First-principles data

compound  symmetry  system  method  remark  result
bare cobalt (0001) substrate  -  band of the bend of CH bonded to two C (the 2nd highest in wavenumber of 3 such; one mode per cell) at the reacting site after the step aniline → NHPh* + H* (aniline dissociates at a bond to H), supercell cross-section 0.8 nm²  DFT-PBEsol  such values missed their lab check in r2SCAN+rVV10; the product may have lower forms  harmonic vibrational frequency 842 cm⁻¹
monoclinic HfO₂  P2₁/c  Sn–Y complex (SnHf–YHf), ground-state structure at each charge state q  DFT-r2SCAN  not checked against measurements  acceptor level (-/0) above E_v 0.05 eV; pressure coefficient of ε(0/-1) − E_V -1 meV/GPa; d(E_C − E_T)/dp, 0/-1 level 7 meV/GPa
WSi2  I4/mmm  K migration by the vacancy mechanism, on Si's site, paired with a vacancy of Si  PBEsol on r2SCAN geometries  not checked against measurements; may not be converged with the cell's size  vacancy–solute binding energy, positive for attraction 1.16 eV
Sc/Sb co-substituted anatase TiO₂ with 1 Sc and 1 Sb on the Ti sublattice per 16 f.u.  -  most stable configuration found, stress-free, Pm symmetry  r2SCAN+rVV10  not checked against measurements  shortest cell length 3.793 Å; intermediate lattice parameter 3.796 Å; length of the longest unit-cell vector 9.627 Å; formula-unit volume 34.65 Å³; largest deviation of an atom from its ideal position 0.13 Å
rutile GeO₂  -  Zn on the Ge site (ZnGe), charge 0, spin 1, about Cs symmetry, nucleus: O with 3 Ge at 1.89 to 1.90 Å, 2.63 Å from the atom with the most spin, mean of 2 alike  DFT-HSE06  -  net p-electron spin within the atom's projector augmented-wave sphere 0.028 electrons
amorphous In-Zn mixed oxide with a molar In-to-Zn ratio of 1:2  -  O atom (bonded to 3 In and 1 Zn at 1.98 to 2.26 Å), pristine, quenched model 3  r2SCAN with semicore states  such values missed their lab check; a learned potential made the glass  nuclear quadrupole coupling constant C_Q of ¹⁷O -2.42 MHz
β-Si3N4(0001) with 6.0 NH2 and 6.0 NH per nm²  -  etch step (*N)2Si(OH)2 + HF(g) → (*N)SiF(OH)2 + *NH (HF breaking the Si-N back bond; once the site has reacted with 1 H2O; the site also has a dative bond to *NH2), 1.50 nm² cell  HSE06-D3(BJ)//r2SCAN+rVV10  includes the relief of any strain from the step before; other bonds change too  calculated band gap of the thin slab with adsorbed products, including surface states 4.29 eV
2H-WSe₂ (space group P63/mmc) with Br replacing 2.08% of the Se atoms (6.7×10²⁰ cm⁻³)  -  bulk layered structure, periodically repeated neutral impurities, r2SCAN+rVV10 lattice of the pure host, spin-orbit coupling not included  HSE06 on r2SCAN+rVV10 geometries  not checked against measurements  calculated undoped host band gap 1.497 eV